DFT results

PBEsol gives Sb3Se2S (space group P-3m1) (on the lattice of Bi3Se2S) an average nearest-neighbour interatomic distance of 2.962 Å and an average nearest-neighbor distance at the 6-coordinate Sb site of 2.995 Å. PBEsol gives VNbO4 (space group I-4m2) (+1% biaxial strain in the (100) plane, other dimensions held) an average nearest-neighbour interatomic distance of 1.979 Å, a shortest bond length from O to its first coordination sphere of 1.973 Å and a maximum first-shell O–neighbour separation r_max of 2.039 Å. PBE gives a 2D slab of PtPdSe2S2 (+0.8% biaxial strain in its plane) an average nearest-neighbour interatomic distance of 2.310 Å, a shortest bond length from S to its first coordination sphere of 2.294 Å and a maximum first-shell S–neighbour separation r_max of 2.363 Å. PBEsol predicts that CoIrAl2 (space group P4/mmm) (on the lattice of CoAgAl2) has an average nearest-neighbour interatomic distance of 2.596 Å and an average nearest-neighbor distance at the 12-coordinate Ir site of 2.732 Å. LDA predicts that a sheet of In2Te3 (+2.25% biaxial strain in its plane) has an average nearest-neighbour interatomic distance of 2.904 Å, a thickness t measured between outermost atomic centres of 6.804 Å, a shortest bond length from Te to its first coordination sphere of 2.850 Å and a maximum first-shell Te–neighbour separation r_max of 3.120 Å. PBE gives Cd4Sn2SiGeO12 (space group R3) (on the lattice of Zn4Sn2SiGeO12) an average nearest-neighbour interatomic distance of 1.908 Å and an average nearest-neighbor distance at the 3-coordinate Cd site of 2.130 Å. PBEsol gives SnSi2O6 (space group C222) (+2.4% uniaxial strain along [010], other dimensions held) an average nearest-neighbour interatomic distance of 1.659 Å, a shortest bond length from Si to its first coordination sphere of 1.621 Å and a maximum first-shell Si–neighbour separation r_max of 1.628 Å. PBEsol gives CoGe3Ni2Si3 (space group I-4m2) (on the lattice of CoPd3Ni2Si3) an average nearest-neighbour interatomic distance of 2.378 Å and an average nearest-neighbor distance at the 4-coordinate Ge site of 2.390 Å. PBEsol predicts that RuWO5 (space group Amm2) (+1.5% biaxial strain in the (100) plane, other dimensions held) has an average nearest-neighbour interatomic distance of 1.890 Å, a shortest bond length from O to its first coordination sphere of 1.800 Å and a maximum first-shell O–neighbour separation r_max of 2.106 Å. PBEsol predicts that ordered Mg0.625Cd0.375S (space group P222) (+1% uniaxial strain along [100], other dimensions held) has an average nearest-neighbour interatomic distance of 2.468 Å, a shortest bond length from S to its first coordination sphere of 2.452 Å and a maximum first-shell S–neighbour separation r_max of 2.532 Å. PBE+D3(BJ) predicts that MoReS2Se2 (space group Cm) (-2.4% uniaxial strain along [010], other dimensions held) (remark: doubtful: the cells may differ in a second way, such as a distortion that only some of them made, so their differences needn't come from the stated change) has an average nearest-neighbour interatomic distance of 2.428 Å, a shortest bond length from Mo to its first coordination sphere of 2.391 Å and a maximum first-shell Mo–neighbour separation r_max of 2.565 Å. PBEsol gives ordered SnS0.25Se0.75 (space group P4/mmm) (on the lattice of Pb4SSe3) an average nearest-neighbour interatomic distance of 2.994 Å and an average nearest-neighbor distance at the 6-coordinate Sn site of 3.028 Å. PBEsol gives Mo7Ag (space group C2/m) (+2% biaxial strain in the (001) plane, other dimensions held) an average nearest-neighbour interatomic distance of 2.700 Å, a shortest bond length from Mo to its first coordination sphere of 2.683 Å and a maximum first-shell Mo–neighbour separation r_max of 3.255 Å. PBEsol gives Ba2YTaF12 (space group C222) (+2% uniaxial strain along [010], other dimensions held) an average nearest-neighbour interatomic distance of 2.145 Å, a shortest bond length from Ba to its first coordination sphere of 2.634 Å and a maximum first-shell Ba–neighbour separation r_max of 3.123 Å. PBEsol gives paraelectric lithium metaniobate (space group R-3c) (-1.5% biaxial strain in the (11-20) plane, other dimensions held) an average nearest-neighbour interatomic distance of 1.936 Å, a shortest bond length from Nb to its first coordination sphere of 1.963 Å and a maximum first-shell Nb–neighbour separation r_max of 1.973 Å. r2SCAN predicts that SrPbO3 (space group I4/mcm) (on the lattice of BaPbO3) has an average nearest-neighbour interatomic distance of 2.290 Å and an average nearest-neighbor distance at the 8-coordinate Sr site of 2.840 Å. r2SCAN gives TaVO5 (space group P2/m) (on the lattice of TaNbO5) an average nearest-neighbour interatomic distance of 1.792 Å and an average nearest-neighbor distance at the 5-coordinate V site of 1.831 Å. PBEsol predicts that ordered Ga0.75Al0.25As (space group Cm) (+1% biaxial strain in the (001) plane, other dimensions held) has an average nearest-neighbour interatomic distance of 2.464 Å, a shortest bond length from Ga to its first coordination sphere of 2.462 Å and a maximum first-shell Ga–neighbour separation r_max of 2.472 Å. PBEsol gives Mo2FeB2 (molybdenum iron boride) (space group P4/mbm) (+2% uniaxial strain along [100], other dimensions held) an average nearest-neighbour interatomic distance of 2.123 Å, a shortest bond length from Mo to its first coordination sphere of 2.316 Å and a maximum first-shell Mo–neighbour separation r_max of 2.329 Å. PBE+D3(BJ) gives VNbS2Se2 (space group P3m1) (on the lattice of MoNbS2Se2) an average nearest-neighbour interatomic distance of 2.450 Å and an average nearest-neighbor distance at the 6-coordinate V site of 2.434 Å. PBEsol predicts that Fe2AsBr (space group R-3m) (on the lattice of Fe2PBr) has an average nearest-neighbour interatomic distance of 2.347 Å and an average nearest-neighbor distance at the 6-coordinate As site of 2.227 Å. PBEsol predicts that Ni15Al4Ge (space group P4/mmm) (+2.25% shear strain between [110] and [001]) has an average nearest-neighbour interatomic distance of 2.467 Å, a shortest bond length from Al to its first coordination sphere of 2.466 Å and a maximum first-shell Al–neighbour separation r_max of 2.518 Å. PBE predicts that thortveitite-type magnesium diarsenate (+2% uniaxial strain along [100], other dimensions held) has an average nearest-neighbour interatomic distance of 1.781 Å, a shortest bond length from As to its first coordination sphere of 1.706 Å and a maximum first-shell As–neighbour separation r_max of 1.748 Å. PBEsol predicts that a 2D slab of TiCl3 (titanous chloride) has an average nearest-neighbour interatomic distance of 2.395 Å, a thickness t measured between outermost atomic centres of 2.796 Å, a lattice parameter along the a axis of 5.907 Å and an average nearest-neighbor distance at the 6-coordinate Ti site of 2.395 Å. PBE predicts that ordered NbAs0.5P1.5 (space group Cm) (-2.25% uniaxial strain along [001], other dimensions held) has an average nearest-neighbour interatomic distance of 2.497 Å, a shortest bond length from P to its first coordination sphere of 2.319 Å and a maximum first-shell P–neighbour separation r_max of 2.984 Å. PBE predicts that Tl3SbTe3 (space group R3m) (+3% shear strain between [1-100] and [0001]) has an average nearest-neighbour interatomic distance of 3.063 Å, a shortest bond length from Sb to its first coordination sphere of 2.831 Å and a maximum first-shell Sb–neighbour separation r_max of 2.834 Å. PBE+D3(BJ) predicts that CdI2-type iridium ditelluride (+2.25% uniaxial strain along [11-20], other dimensions held) has an average nearest-neighbour interatomic distance of 2.666 Å, a shortest bond length from Ir to its first coordination sphere of 2.666 Å and a maximum first-shell Ir–neighbour separation r_max of 2.670 Å. r2SCAN gives zinc blende magnesium monosulfide (+1.5% uniaxial strain along [111], other dimensions held) an average nearest-neighbour interatomic distance of 2.462 Å, a shortest bond length from Mg to its first coordination sphere of 2.462 Å and a maximum first-shell Mg–neighbour separation r_max of 2.471 Å. LDA gives ordered In0.5Al0.5Sb (space group P-4m2) (+1.5% shear strain between [001] and [110]) an average nearest-neighbour interatomic distance of 2.692 Å, a shortest bond length from In to its first coordination sphere of 2.776 Å and a maximum first-shell In–neighbour separation r_max of 2.785 Å. LDA gives InGa2Al2P5 (space group Imm2) (-3.6% biaxial strain in the (010) plane, other dimensions held) an average nearest-neighbour interatomic distance of 2.306 Å, a shortest bond length from Al to its first coordination sphere of 2.295 Å and a maximum first-shell Al–neighbour separation r_max of 2.312 Å. r2SCAN predicts that ordered Sn0.5Si2.5C (space group Cm) (+3% biaxial strain in the (001) plane, other dimensions held) has an average nearest-neighbour interatomic distance of 2.076 Å, a shortest bond length from Si to its first coordination sphere of 1.935 Å and a maximum first-shell Si–neighbour separation r_max of 2.447 Å. PBE predicts that a 2D slab of TiMo3S6Se2 (+3% biaxial strain in its plane) has an average nearest-neighbour interatomic distance of 2.453 Å, a thickness t measured between outermost atomic centres of 3.183 Å, a shortest bond length from Mo to its first coordination sphere of 2.424 Å and a maximum first-shell Mo–neighbour separation r_max of 2.570 Å.